Compound	Symmetry	Method	Formation enthalpy [eV/atom]
cubic PdSc₂	Fd3̄m	r2SCAN+rVV10	-0.66
monoclinic Ca₃Ge₃Ni	C2/m	r2SCAN	-0.68
tetragonal CuMn	P4/mmm	r2SCAN	-0.03
tetragonal AlSc₂Si₂	P4/mbm	r2SCAN	-0.74
orthorhombic HfNb₅	Cmmm	r2SCAN	0.04
monoclinic C₃Hf₂OZr₂	C2/m	r2SCAN	-1.54
hexagonal CoSb₃Zr₅	P6₃/mcm	r2SCAN	-0.73
CaC6	R-3m	r2SCAN	-0.07